DFT results

* clean Si(100)-p(2×2) (buckled dimers) + 13.5 F/nm², one impact of a neutral 15 eV Ar atom, normally incident, offset 0.1 Å from the centre of the widest interatomic gap at the top, straight-line path 1.44 Å from the F 0.5 Å below the top and 0.89 Å from the Si 3.5 Å below the top, Ts = 0 K, at maximum projectile force: r2SCAN (remark: not checked against measurements; one trajectory, not a mean) P.E. w.r.t. the resting slab and a non-interacting projectile 10.00 eV